reaction Ir(hfac)* + O* → Ir* + CF3C(O)2CHC(CF3)O* on Ir(111), hfac: hexafluoroacetylacetonate by rev-vdW-DF2 (remark: this method missed its lab check; the saddle is only one stage's, and another may be higher; DFT didn't follow the whole path) -> activation barrier from the separately adsorbed reactants 2.09 eV
the reaction MoCl2* + H* → MoCl* + HCl* on Mo/Si-terminated tetragonal MoSi2(110) by r2SCAN+rVV10//rev-vdW-DF2 (remark: the same calculation in rev-vdW-DF2 missed its lab check) -> activation barrier from the separately adsorbed reactants 2.08 eV
c-[C(CH)CHCHCHCH]* + O* → c-[C(C)CHCHCHCH]* + OH* on Ru(0001) by rev-vdW-DF2 (remark: this method missed its lab check) -> activation barrier from the separately adsorbed reactants 1.46 eV
the reaction HI* + O* → OH* + I* on Si-terminated NbSi2(10-12) by r2SCAN+rVV10//rev-vdW-DF2 (remark: the same calculation in rev-vdW-DF2 missed its lab check; the surface itself rearranges) -> activation barrier from the separately adsorbed reactants 0.11 eV